Formula; Space group; Theory; Average imaginary part of the interband relative permittivity (800–2500 nm)
Ca2AlSn2; C2/m; r2SCAN meta-GGA; 23
Ti4Sn2CN; P-3m1; r2SCAN meta-GGA; 29
Ni2PtIn; I4/mmm; r2SCAN meta-GGA; 48
ErCoGa; Pnma; r2SCAN meta-GGA; 36
Z phase (CrNbN); -; r2SCAN meta-GGA; 20
NiSiAsP2; Cm; r2SCAN meta-GGA; 16
YMo3B7; Pnma; r2SCAN meta-GGA; 36
Y6BSe5; C2/m; r2SCAN meta-GGA; 5.3
WRh2Cu; Pmmn; r2SCAN meta-GGA; 46
ordered HfGa0.5Al0.5; P21/m; r2SCAN meta-GGA; 19
MgWIr2; P4/mmm; r2SCAN meta-GGA; 19
BiInS2; P2; r2SCAN+rVV10; 11
VMnGa; P63/mmc; r2SCAN meta-GGA; 19
SrCuAlGe2; I-4m2; r2SCAN meta-GGA; 18
LaAu9In2; R-3m; r2SCAN meta-GGA; 49
ThPt2Ge2; P4/nmm; r2SCAN meta-GGA; 24
Zr3In7; C2/m; r2SCAN meta-GGA; 35
Sm2InGe2; P4/mbm; r2SCAN meta-GGA; 26
Ba4AsSBr2; P2/m; r2SCAN+rVV10; 0.19
TaAu; P4/nmm; r2SCAN meta-GGA; 22
Ti5Ir4Cu; P4/mmm; r2SCAN meta-GGA; 34
Ca2Pd3Sn2; R3m; r2SCAN meta-GGA; 28
LaTh3Bi4; Cmmm; r2SCAN+rVV10; 2.9
Ti2Pd9Sn; P4/mmm; r2SCAN meta-GGA; 44
V4Re; R-3m; r2SCAN meta-GGA; 44
Sc3PdPt2In3; P-62m; r2SCAN meta-GGA; 24
TiMnCo2Ir2Ga2; P-4m2; r2SCAN meta-GGA; 18
Ca3Pt2Sb3; Cmcm; r2SCAN meta-GGA; 14
HfNb2Te2; I4/mmm; r2SCAN+rVV10; 20
TaW4Ir5; P4/mmm; r2SCAN meta-GGA; 18
HfPt9Sn2; P4/mmm; r2SCAN meta-GGA; 26
ZrAgGaAl; Pmmm; r2SCAN meta-GGA; 20